Q: What does DFT (r2SCAN) give for MgCO3 in P321 (-1% uniaxial strain along [0001])?
A: The mean transverse strain is 0.175 %.

Task: estimate the DFT (r2SCAN) result for Mo2RuRh3Si2 (molybdenum ruthenium rhodium silicide) in I4mm (under uniaxial strain of -1.6% in the [110] direction).
Answer: mean transverse strain 0.372 %

Task: estimate the HSE06+D3 result for BiTeF in P3m1 (under uniaxial strain of +1.6% in the [11-20] direction).
Answer: mean transverse strain -0.581 %

Task: estimate the hybrid DFT (HSE06) result for SnZrCl6 (tin zirconium chloride) in R-3 (under uniaxial strain of -0.8% in the [0001] direction).
Answer: mean transverse strain 0.377 %